First-principles data

crystal, system, method, remark, result
trimethylchlorosilane (TMCS) on a bare (110)-oriented RuAl substrate, "coverage 1.00 per nm², reacted: split into SiC2H6 (on Ru), CH3 (on Ru) and Cl (on Al and Ru), 1 Si-C and 1 Si-Cl bonds opened", vdW-DF2, the same calculation in r2SCAN+rVV10 missed its lab check; other products may be lower, reactive adsorption energy relative to the gas-phase molecule (negative = exothermic) -0.53 eV
free-standing (100) film of 2 cation layers cut from body-centred tetragonal (P42/mnm) AlN, "indices based on a 5.3 × 5.3 × 3.1 Å unit cell, bare surfaces", PBEsol on r2SCAN+rVV10 geometries, not checked against measurements, energy of the crystal that it was cut from relative to the bulk wurtzite (P63mc) phase 76.8 meV per cation
reaction Mo(PF3)6(g) + 9 H2(g) + 6 NH3(g) → Mo(s) + 3 N2(g) + 6 PH3(g) + 18 HF(g), -, rev-vdW-DF2, "this method missed its lab check, putting depositions too far uphill", ZPE-uncorrected reaction energy (electronic energies only) 16.52 eV; ΔG at 200 °C with each gas at 1 bar 7.03 eV; ΔG at 300 °C with each gas at 1 bar 5.21 eV; ΔG at 400 °C with each gas at 1 bar 3.40 eV
N on O's site in amorphous InGaZnO4 of low density (4.75 g/cm³), "charge -1, as a nitride ion, with N bonded to Ga at 1.85 Å, Zn at 1.90 Å, Zn at 1.92 Å, Zn at 1.95 Å", r2SCAN, a learned potential made the glass, highest harmonic vibrational frequency of the defect atoms (host fixed) 717 cm^-1; QTAIM charge of that N atom -1.55 e
bond scission in Ta(NH)Cl4* to give TaCl4* and NH* on the N-terminated ε-TaN(10-11) slab, -, rev-vdW-DF2, "this method missed its lab check; a bond is so stretched that an adsorbate may be little more than its pieces; the barrier may be far too high, as the path may not begin at the reactant's lowest pose", activation barrier relative to the adsorbed reactant 1.45 eV
amorphous InGaO_x (In/Ga = 1/1), "Ga atom (bonded to 5 O; 3.61 Å from the defect) at an O vacancy holding two H (charge 0; as two H on metals; the missing O was bonded to 1 In and 2 Ga; nearest metals Ga at 1.8 Å, In at 2.1 Å, Ga at 2.9 Å, Ga at 3.0 Å and Ga at 3.3 Å)", r2SCAN, not checked against measurements; a learned potential made the glass; includes a lasting rearrangement of the glass; with the core hole its sign may differ, Ga 1s BE shift (initial state only) vs. mean Ga BE of the defect-free film -0.38 eV; initial-state Ga 1s core-level binding energy shift relative to the same atom in the defect-free structure -0.20 eV
reaction BH2(NH3)(g) + e⁻ → BH(NH3)⁺(g) + H⁻(g) + e⁻, -, ωB97M-V//ωB97X-D3(BJ), not checked against measurements, thermodynamic threshold (T = 0 K) 9.56 eV
"loss of one Br atom from adsorbed SiHBr to the surface, forming SiH* and Br*, on Si-terminated WSi2(112) in the tetragonal phase", -, r2SCAN+rVV10//rev-vdW-DF2, not checked against measurements; the surface itself rearranges, reaction energy at infinite separation of the adsorbed species -0.38 eV
pair of neutral Li and Rh atoms in vacuum, "lowest-energy electronic solution found, vs. two non-interacting atoms", scalar-relativistic CCSD(T), not checked against measurements, E_int at R = 0.35 Å 807.4 eV; E_int at R = 0.4 Å 565.5 eV; E_int at R = 0.45 Å 404.0 eV; E_int at R = 0.5 Å 294.7 eV; E_int at R = 0.6 Å 165.8 eV; E_int at R = 0.7 Å 98.19 eV
perovskite SrTiO3 with 4 Ba for Sr in 8 formula units, "one quasi-random cell, (001) film clamped to the lattice of SrVO3, space group P42mc", r2SCAN+rVV10, not checked against measurements; for one orientation of the dopants, average Sr–ligand bond length 2.691 Å; shortest Sr bond length 2.580 Å; ECN of Sr 10.2; maximum Sr displacement from the ideal position 0.30 Å; average Ba–ligand bond length 2.802 Å; shortest Ba bond length 2.719 Å
transition state in the aqueous cleavage of the Ge-H bond of GeH(SiH3)2-H (a cluster model of SiGe) by F⁻, "3 further explicit waters, etchant at 1 mol/L, direct path with no adduct; at this point: Ge-O forms, Ge-H breaks and H transfer", B3LYP-D4/C-PCM, -, internuclear distance of the scissile Ge–H bond to the leaving group 3.030 Å; imaginary frequency magnitude 131 cm^-1; interatomic distance r(Ge-O) for the developing bond 3.110 Å; entering group–reaction centre–leaving group angle 46 °
a-In–Ga–Zn–O with cation ratio In:Ga:Zn = 2:1:2, "O atom (bonded to 2 In and 1 Ga; 3.42 Å from the defect) at an O vacancy holding one H (charge +1; as H on metal; the missing O was bonded to 1 In, 1 Ga and 1 Zn; nearest metals Ga at 1.8 Å, Zn at 1.9 Å, In at 2.2 Å, In at 3.5 Å and Ga at 3.5 Å)", r2SCAN, "not checked against measurements; a learned potential made the glass; without the cell's charged background, about 0.2 eV higher per unit of positive charge; with the core hole its sign may differ", O 1s BE shift (initial state only) vs. mean O BE of the defect-free film -0.25 eV; initial-state O 1s core-level binding energy shift relative to the same atom in the defect-free structure 0.21 eV
the gas-phase reaction SiCl3(CH2CH2CH3) + Si(NH2)4 → SiCl2(NH2)(CH2CH2CH3) + SiCl(NH2)3, second reactant: a molecular model of an amino group; surface modeled: silicon nitride, transition-state theory with Eckart tunneling on PBE0-D3(BJ)//ωB97X-D3(BJ), "not checked against measurements; part of the path wasn't followed, so the barrier may be higher; another path may be far faster", "log10 k at 100 °C (high-pressure limit, k in cm³ molecule⁻¹ s⁻¹) -25.1; log10 k at 200 °C (high-pressure limit, k in cm³ molecule⁻¹ s⁻¹) -23.2; log10 k at 300 °C (high-pressure limit, k in cm³ molecule⁻¹ s⁻¹) -21.9; log10 k at 400 °C (high-pressure limit, k in cm³ molecule⁻¹ s⁻¹) -21.0"
layered hexagonal (held flat) GaN with La on 16.7% of the cation sites, "clamped to the wurtzite phase's (0001) plane at -2% biaxial strain, one quasi-random Ga40La8N48 cell", r2SCAN+rVV10, -, "average volume per cation 26.90 Å3; c-to-a ratio 1.815; average in-plane stress (positive = tensile, negative = compressive) -6.3 GPa"
wurtzite ZnO with Na on 8.33% of the cation sites and Ga on 8.33% of the cation sites, "stress-free, one quasi-random Zn40Na4Ga4O48 cell", PBEsol, "the same calculation in r2SCAN+rVV10 missed its lab check; the gap is narrow, which makes responses unsure", "optical dielectric constant normal to the c-axis 5.10; ε_∞,∥ 5.08"
clean (2 × 1) Si(001) surface, "band of the umbrella of GeH3 bonded to Ge (one mode per cell) at the reacting site after the step GeH4(g) → GeH3* + H* (at neighbouring atoms of two dimers in one row (bare Si and bare Ge)), lateral cell size 2.4 nm²", rev-vdW-DF2, the product may have lower forms, vibrational frequency in the harmonic approximation 736 cm^-1
β-trisilicon tetranitride, "boron-carbon pair (B_Si–C_Si), charge +1, spin 1, about Cs symmetry, nucleus: B with 4 N at 1.55 to 1.61 Å, part of the defect, 1.61 Å from the atom with the most spin", PBEsol on HSE06 geometries, -, isotropic ¹¹B hyperfine coupling constant -11.4 MHz; b(¹¹B) (A∥ = a + 2b) 2.32 MHz; C_Q(¹¹B) 0.72 MHz; integrated spin magnetization in the atom's Voronoi volume -0.011 electrons
β-carborundum, "nickel substitutional on carbon, +2 charge state, Ni relaxes to an interstitial-like position next to the vacated site", r2SCAN, -, distance of the nickel atom from its nominal lattice position 1.36 Å
"tetragonal ZrO2:Ce (P42/nmc, Ce at 12.5% of cations)", "lattice-matched to the polar phase's (111) plane under -2% biaxial strain, own minimum-energy orientation, cation disorder from a single Zr28Ce4O64 SQS", PBEsol, not checked against measurements, smallest pseudocubic lattice constant 5.093 Å; middle pseudocubic lattice parameter 5.100 Å; longest pseudocubic lattice parameter 5.206 Å
Ru(0001) slab with H adatoms in threefold fcc sites at full monolayer coverage, "N atom (in C6H18N3Sn; bonded to 2 C and Sn; one of 2 alike) of reacted Sn(NMe2)4 (split into C6H18N3Sn (on Ru) and C2H7N (with H from the slab, with no bond to the surface)), 0.99 nm⁻² coverage", r2SCAN on r2SCAN+rVV10 geometries, "other products may be lower; a charge-transfer final state, so the main line may lie higher", "final-state Bader charge of N, including the core-hole charge -1.19 e; Bader electron gain ΔN of the adsorbate in response to core ionization (overestimates the transferred charge) 0.64"
perovskite-phase SrTiO3 with 1 scandium substituted for titanium and 1 hydrogen interstitial for every 4 formula units, "lowest-energy configuration found, zero stress, space group P1, pseudocubic axes with a ≤ b ≤ c", PBEsol, not checked against measurements; omits the quantum motion that keeps real SrTiO3 non-polar; includes local shifts around the defects, average polar displacement of Ti along a 0.003 Å; site-averaged Ti polar displacement δ_b 0.046 Å; mean Ti polar displacement ⟨u_c⟩ 0.103 Å
near-interface O vacancy at Al2O3 on cation-terminated In0.5Ga0.5As(001), "0.8 Å into the amorphous Al2O3 from interface 2, the lower cation-terminated (001) face of In0.5Ga0.5As against Al2O3, at a site bonded to 1 Al + 1 Ga + 1 In", HSE06, one site in one model, "net spin magnetic moment in charge state +1 1 μB; shortest distance between neighboring atoms across the vacancy, Al-In, charge state +1 3.29 Å; maximum Hirshfeld spin moment on a single atom (In), charge state +1 0.35 μB"
aqueous half-reaction [PtCl(OH)3(H2O)2] + 2 H⁺ + 2 e⁻ ⇌ [PtCl(OH)(H2O)2] + 2 H2O, -, r2SCAN-D4/SMD//B3LYP-D4 with 12 explicit outer waters, the method's mean absolute error on like measurements is 0.30 V, standard redox potential (vs. SHE) 0.61 V
single Ta atom adsorbed at the B step edge (triangular microfacet) of Cu(111), -, PBEsol, "the adatom is metastable, as it's lower once it enters or rearranges the surface; functionals disagree on its spin", adatom energy at the step bottom relative to the terrace -1.347 eV